First-principles data

compound & space group & case & theory & remark & total spin moment per cell [μB] & largest local magnetic moment (spin contribution) [μB] \\
\hline
MnBi2S4 & I41/amd & Cd substituting for Bi, 1 in 8 & optB88-vdW+U & doubtful & 0.030 & 4.382 \\